First-principles data

Crystal & Symmetry & System & Theory & Remark & Result \\
\hline
9R-BaRuO$_3$ & No. 166 & substitutional Rb impurity at the Ba site (site 2 of 2), 1 in 6 & LDA & - & near-Fermi-level density of states (DOS, window half-width ≈ 0.4 eV) 0.599 states/eV per atom \\
WTiO$_4$ & - & (110) thin film, about 7 Å thick ({100} on the underlying tetragonal axes), with Te for the outermost O & r2SCAN & - & WF 4.65 eV \\
RuRh2Ga3 & P4/mmm & - & HSE12s & - & near-Fermi-level density of states (DOS, window half-width ≈ 0.4 eV) 0.192 states/eV per atom \\
Zr2SSe3 & - & Cl substituting for Se (site 3 of 3) in a sheet, 1 in 18 & HSE06 & doubtful: the k-mesh, or the interpolation on it, may be too coarse & computed largest spacing between adjacent energy levels near the Fermi level 1.298 eV \\